Calculated properties

Q: What does r²SCAN give for lisitsynite (KBSi$_2$O$_6$) (-3% uniaxial deformation along [001])?
A: The CBM effective mass is 0.52 m0.

Task: estimate the PBE+D3(BJ) result for W2S3Se (Pmc21).
Answer: atomic volume 18 A^3/atom

Q: What does GGA-PBE give for Rb4AgInH8 (Cmmm)?
A: The enthalpy of formation is 0.1 eV/atom.

Task: estimate the GGA-PBEsol result for SnSi$_3$O$_8$ (Immm, no. 71) ((010) plane strained biaxially by +3%).
Answer: lowest zone-center optical phonon frequency (negative if imaginary) -236.2 cm⁻¹, ε$_∞$ (isotropic average) 3.899 and static refractive index n(0) averaged over directions 1.975

Task: estimate the GGA-PBEsol result for niningerite (MgS) ((001) plane strained biaxially by -2%).
Answer: hole effective mass (harmonic mean over directions) 0.474 m0, strain energy E$_s$ 8.196 meV/atom and average in-plane stress (σ$_{xx}$ + σ$_{yy}$)/2 (tensile > 0) -3.929 GPa

Q: What does SevenNet-0 (machine-learned potential) give for Al$_2$Se$_2$Te (R-3m, no. 166) (remark: doubtful: it includes the strain energy of another functional's geometry)?
A: The enthalpy of formation is -0.7 eV/atom.

Q: What does r2SCAN+D3(BJ) give for In$_3$PAsSb (Cm, no. 8) ((001) plane strained biaxially by +2.25%)?
A: The strain energy E$_s$ is 8.235 meV/atom and the average in-plane stress (σ$_{xx}$ + σ$_{yy}$)/2 (tensile > 0) is 1.986 GPa.

Q: What does GGA-PBEsol give for rutile GeO2 (P42/mnm)?
A: The elastic modulus C$_{33}$ is 533.6 GPa, the elastic modulus C$_{44}$ is 142.2 GPa, the Poisson's ratio ν$_H$ in the Hill approximation is 0.257, the speed of sound (longitudinal, polycrystalline) is 8.155 km/s, the polycrystalline transverse sound velocity is 4.661 km/s and the Debye temperature derived from elastic moduli is 730.0 K.
In experiments on GeO2 (P42/mnm), the C33 is 599.4 GPa (rutile structure, 298 K), the C44 is 161.5 GPa (rutile structure, 298 K), the Poisson's ratio is 0.26 (tetragonal, isotropic average), the longitudinal speed of sound is 8.56 km/s (rutile, 298 K), the transverse speed of sound is 4.9 km/s (rutile, 298 K) and the Debye temperature is 773.3 K (rutile, 293 K, from elastic constants, Hill average of single-crystal elastic constants, ultrasonic pulse).

Q: What does PBE+D3(BJ)-ATM give for Sb2O3 (P-3m1) (remark: doubtful)?
A: The ε$_∞$ (isotropic average) is 10.92 and the static refractive index n(0) averaged over directions is 3.304.
Experiment gives Sb2O3 (valentinite) a refractive index of 2.35 (biaxial crystal).

Q: What does PET-OMAD-S+D3(BJ) (machine-learned potential) give for MgGeN$_2$ (R3m, no. 160) (remark: without LO-TO splitting)?
A: The maximum zone-center phonon frequency (no LO-TO splitting) is 826 cm⁻¹.

Q: What does LDA give for MnPdTe$_2$ (P-3m1, no. 164)?
A: The total magnetic moment per atom is 0.9 μB per atom.

Q: What does GGA-PBEsol give for FePt (Imm2, no. 44)?
A: The maximum distance from Pt to its first-shell neighbors is 2.772 Å.